Computed values

Task: estimate the r²SCAN result for the Σ5 (001) twist grain boundary in bcc W.
Answer: d_min(W-W) 2.59 angstrom